First-principles data

- amorphous In-Ga-Zn oxide (In:Ga:Zn = 2:2:1), O atom (bonded to 1 In and 2 Ga at 1.84 to 2.15 Å), defect-free, quenched sample 1: DFT (r2SCAN) (remark: such values missed their lab check; a learned potential made the glass) ¹⁷O C_Q 6.52 MHz, electric-field-gradient (EFG) asymmetry η 0.35
- aluminum phosphide (F-43m), (112) APB, with a lateral rigid-body shift off the ideal structure, averaged over both inequivalent boundaries: DFT (r2SCAN) (remark: not checked against measurements; the two boundaries charge each other, so it depends on their spacing) fault energy per unit area 1500 mJ/m²
- tungsten (Im-3m), Ni impurity: optB86b-vdW on r²SCAN geometries (remark: the same calculation in r2SCAN missed its lab check on differences between solutes) activation energy for vacancy-mediated diffusion at equilibrium, referenced to the most stable site 4.65 eV
- yttrium-doped wurtzite GaN (33.3% of cation sites), σ = 0, Ga₃₂Y₁₆N₄₈ SQS (one configuration), lowest path found for P reversal of 48 f.u., no constraint on the path: HSE06 on r²SCAN+rVV10 geometries calculated band gap (at the transition state) 2.66 eV
- elementary step Si₂H₆* → SiH₃SiH₂* + H* on Si-covered Ru(0001) with 11.8 preadsorbed Si atoms per nm², lateral cell area: 1.02 nm²: harmonic transition-state theory on RPBE//rev-vdW-DF2 (remark: the surface itself rearranges; the layer rearranges into a lower form than its reference; the layer has a lower arrangement that the search missed) log10(k_rev/s⁻¹) at 300 °C, per site at unit coverages -1.7
- the reaction SiCl3I* → SiCl2I* + Cl* on Si-terminated NbSi2(10-12): harmonic transition-state theory on RPBE//rev-vdW-DF2 (remark: further bonds break past the saddle; the reactant is unbound in this method, so this means little) log10 k_f(200 °C) in s⁻¹ 6.2, log10 k_f(300 °C) in s⁻¹ 7.4, log10 k_f(400 °C) in s⁻¹ 8.3
- bare TiN(100) versus hydroxylated monoclinic ZrO2(-111), with 4.5 bridging OH per nm², initial uptake of tetrakis(dimethylamido)zirconium after the inhibitor bis(dimethylamino)dimethylsilane (100 Pa; a full layer wherever it stays), gas-phase precursor at a pressure of 10 Pa: transition-state theory on r²SCAN+rVV10 (no better than guessing on published processes) (remark: this method missed its lab check on sticking probabilities; first steps on ideal surfaces, not a film's selectivity; this approach missed its lab check on selectivity; uptake on TiN(100) is rough; uptake on ZrO2 may be too low) lg of the uptake rate on TiN(100) relative to that on ZrO₂, at 150 °C 16.8, lg of the uptake rate on TiN(100) relative to that on ZrO₂, at 250 °C 12.8
- nickel (Fm-3m), one oxygen atom captured by a single vacancy, FM: PBEsol on rescaled RPBE geometries (remark: not checked against measurements) log₁₀ c_v for 50% O trapping at 100 °C (c_v in vacancies per host atom) -18.8, log₁₀ c_v for 50% O trapping at 400 °C (c_v in vacancies per host atom) -11.0, log₁₀ c_v for 50% O trapping at 800 °C (c_v in vacancies per host atom) -7.3
- c-[CCCH₂CH₂CHCHCH₂CH]* + O* → c-[CCCH₂CHCHCHCH₂CH]* + OH* on Rh(211): rev-vdW-DF2 (remark: not checked against measurements) ΔE_rxn (species adsorbed separately) -0.20 eV
- amorphous InGaZnO_x (In/Ga/Zn molar ratio 2/1/3), In atom (bonded to 6 O; 3.93 Å from the defect) at an O vacancy holding one H (charge -1; as H on metal; the missing O was bonded to 1 In, 1 Ga and 2 Zn; nearest metals In at 1.9 Å, Ga at 1.9 Å, Zn at 2.4 Å, Zn at 2.4 Å and Zn at 3.4 Å): LAK on r²SCAN geometries (remark: such values missed their lab check, which had only other elements; a learned potential made the glass; it may ionize in a larger cell; metals trap two of the electrons, and in HSE06 such forms are almost never as stable as charge +1) nuclear quadrupole interaction constant C_Q(¹¹⁵In) 273 MHz
- reaction of MoF₆ gas with 6 Zn(C₂H₅)₂ gas to form solid molybdenum, 6 Zn(C₂H₅)F(g), 6 C₂H₄(g) and 3 H₂(g): r²SCAN+rVV10//rev-vdW-DF2 (remark: this method missed its lab check, putting depositions too far uphill) ΔE_elec of reaction 4.52 eV, Δ_rG at 200 °C, p_i = 1 bar for every gas -1.71 eV, Δ_rG at 300 °C, p_i = 1 bar for every gas -2.82 eV, Δ_rG at 400 °C, p_i = 1 bar for every gas -3.92 eV
- the gas-phase dissociation Rh(Me-amd)2⁺ → Rh(Me-amd)⁺ + Me-amd, Me-amd: N,N'-dimethylacetamidinato: ωB97M-V//ωB97X-D3(BJ) (remark: not checked against measurements; a ground state's spin is unsure; spin-contaminated) D(0 K) 3.69 eV
- cobalt (P6₃/mmc), cleavage along a (0001) plane doped with Fe at Co sites, 1 Fe per 4 primitive in-plane unit cells (planar density 4.78 × 10¹⁴ cm⁻²), electrically neutral cell, fracture plane between layers initially 1.98 Å apart: r²SCAN+rVV10 on rescaled PBEsol geometries (remark: not checked against measurements) change in rigid work of separation per Fe atom relative to the pure crystal -0.01 eV, rigid-block cohesive strength estimated at the separation of maximum traction in PBEsol 36.7 GPa, relative change in cohesive strength vs. the pure crystal (estimated at the separation where the PBEsol traction peaks) -0.4 %
- Na + Br system (two neutral atoms in free space), state: lowest found, energy reference: free atoms: scalar-relativistic PBE0 (remark: not checked against measurements) E_int at R = 0.5 Å 793.4 eV, E_int at R = 0.6 Å 465.4 eV, E_int at R = 0.7 Å 273.1 eV, E_int at R = 0.8 Å 162.8 eV, E_int at R = 0.9 Å 100.8 eV, E_int at R = 1 Å 65.13 eV
- (100) 180° domain wall in tetragonal BaTiO₃, -3% biaxial strain, ⊥ P_s: r²SCAN+rVV10 Ti mean bond length (domain interior) 1.913 Å, Ba mean bond length (domain interior) 2.831 Å, mean bond length of Ti at the wall 1.914 Å, mean bond length of Ba at the wall 2.830 Å, mean bond length l_av of Ba at the top of the barrier to domain-wall motion 2.829 Å, mean bond length l_av of Ti at the top of the barrier to domain-wall motion 1.995 Å
- Al(N(CH₃)₂)2(Me-amd) adsorbate on the (Al,Sc)-terminated Al₃Sc(111) slab, Me-amd: N,N'-dimethylacetamidinate: detailed balance with unit sticking on optB88-vdW//rev-vdW-DF2 (remark: the same calculation in rev-vdW-DF2 missed its lab check on binding energies) log10 of the rate constant for desorption in s⁻¹ at 200 °C 1.4, log10 of the rate constant for desorption in s⁻¹ at 300 °C 4.8, log10 of the rate constant for desorption in s⁻¹ at 400 °C 7.2
- tetragonal (P42/nmc) phase of Hf₀.₅Zr₀.₅O₂ doped with B on 12.5% of cation sites, with 3.12% of the O sites vacant for charge compensation, fully relaxed Hf₁₄Zr₁₄B₄O₆₂ supercell, one special quasi-random structure: r²SCAN+rVV10 (remark: this method missed its lab check; the tetragonal cell is distorted, and is tetragonal only on average; the cell is held, and may deform if free) mean static k value at fixed strain 27.8, minimum principal value of the static relative permittivity tensor at fixed strain 19.1, intermediate principal value of the clamped static dielectric tensor 28.6, highest principal static k value at fixed strain 35.7
- gaseous BF2(NH3), name: amminedifluoroboron: B2GP-PLYP-D3(BJ)//ωB97X-D3(BJ) (remark: not checked against measurements; a structure keeps a stray imaginary mode) IE_ad 5.32 eV
- N + Mg system (two neutral atoms in free space), lowest state identified, atoms colliding head-on, vs. initial relative kinetic energy: scalar-relativistic ωB97M-V (remark: not checked against measurements) minimum internuclear distance at a collision energy of 1000 eV 0.2884 Å, minimum internuclear distance at a collision energy of 3000 eV 0.1602 Å
- amorphous InGaZnO_x (In/Ga/Zn molar ratio 10/1/1), O atom (bonded to 3 In and 1 Ga; 3.04 Å from the defect) at an O vacancy (charge 0; the missing O was bonded to 4 In; nearest metals In at 1.7 Å, In at 2.3 Å, In at 2.6 Å, In at 2.7 Å and Ga at 3.4 Å): HSE06 on r²SCAN geometries (remark: such values missed their lab check; a learned potential made the glass; it may ionize in a larger cell) ¹⁷O C_Q -3.00 MHz
- capture of a free electron by vapor-phase IrCl(PF₃) with dissociation to IrCl⁻ + PF₃: CCSD(T)//ωB97X-D3(BJ) (remark: not checked against measurements; a ground state's spin is unsure) thermochemical threshold at 0 K 0.44 eV
- ZrO₂:Ce (3.12 cat%) in the monoclinic P21/c phase, fully relaxed Zr₃₁CeO₆₄ supercell, one special quasi-random structure: r²SCAN+rVV10 mean Z* of Ce 5.52 e, mean Z* of Zr 5.32 e, mean Z* of O -2.66 e
- fluorinated (-111) surface of monoclinic HfO₂ with 18.3 F atoms per nm², ligand transfer F* + B(CH3)3 → CH3* + BF(CH3)2, which hands CH3 to a top Hf atom (originally bonded to 5 F and 3 O), A = 1.31 nm² per surface cell: r²SCAN+rVV10 (remark: not checked against measurements; the starting site has a lower form; the surface is metastable, as it has a lower form) energy of adsorption before the reaction step (negative if bound) -0.40 eV, overall reaction energy, separated reactants to separated products 0.76 eV, reaction energy before product desorption, relative to the separated reactants 0.62 eV, desorption energy of the volatile product 0.14 eV
- monoclinic gallium oxide, O self-interstitial, charge +1, spin 1/2, about C1 symmetry, nucleus: Ga with 4 O at 1.79 to 2.05 Å, 2.39 Å from the atom with the most spin: hybrid DFT (HSE06) C_Q(⁶⁹Ga) 77.3 MHz, EFG asymmetry (V_xx − V_yy)/V_zz 0.18, net spin within the atom's Voronoi cell -0.002 electrons, PAW-sphere s spin population of the atom -0.001 electrons, net p-electron spin within the atom's projector augmented-wave sphere -0.002 electrons